Computed values

We ran r²SCAN on a (101) slab of Sn<sub>2</sub>AuPtSr (space group P4/nmm) (a half layer of Sr termination above AuSn) and found that its surface energy is 0.84 J/m2.
We ran HSE06 on a N<sub>O</sub> center in zinc oxysulphate (space group P2<sub>1</sub>/m) (site 2e at 0.13 0.25 0.01) and found that its transition level above valence band (+1/0) is 0.56 eV, its transition level below conduction band (+1/0) is 5.06 eV, its transition level above valence band (0/-1) is 1.79 eV and its transition level below conduction band (0/-1) is 3.83 eV.
When a V<sub>P</sub><sup>×</sup> center in Mg<sub>4</sub>P<sub>6</sub>N<sub>12</sub>S (space group I-43m) (P-rich) is calculated with r²SCAN, the defect formation energy is 8.90 eV.
When a V<sub>H</sub> center in C<sub>10</sub>H<sub>16</sub>N<sub>2</sub>O<sub>7</sub> (space group P1) (site 1a at 0.67 0.71 0.48) is calculated with HSE06, the transition level above valence band (+1/-1) is 1.48 eV and the transition level below conduction band (+1/-1) is 2.66 eV.